Compound; Symmetry; Functional; Average interband contribution to Im(ε) in the 800–2500 nm range
La2TiIr3P4; P-4m2; DFT-r2SCAN; 29
HfZr4Ru; C2/m, No. 12; DFT-r2SCAN; 44
Co2AlGe2; P-3m1, No. 164; DFT-r2SCAN; 19
TiVMn2; P4/mmm, No. 123; DFT-r2SCAN; 39